First-principles data

Zn2SnO4 (P4122) with W on 6.25% of the Sn sites (7.7×10²⁰ cm⁻³), periodic array of neutral dopants, at the undoped r2SCAN lattice, no spin-orbit coupling / LAK on r2SCAN geometries (remark: not checked against measurements; dopant states pin the Fermi level, so the carrier count is an estimate) / centroid of the minority-spin W d resonance in the conduction band, measured from the valence band maximum 4.04 eV / bottom of the W d level in the conduction band in the minority-spin channel, referenced to the valence band maximum 3.78 eV / upper edge of the minority-spin W d resonance in the conduction band relative to the VBM 4.42 eV / occupancy of the minority-spin W d resonance in the conduction band 0.0 % / fraction of the minority-spin W d conduction-band state localized on W 59 %